Simulation summary

* hydrogen-terminated 4H-SiC(11-20) surface, neutral O atom on C's site, in-plane supercell area of 1.07 nm²: r2SCAN+rVV10 (remark: the dopant has lost some of that site's bonds; charges from the smooth valence density) Bader charge of the O atom (in the third atomic layer) -1.67 e, Bader charge of the O atom (in the fifth atomic layer) -1.67 e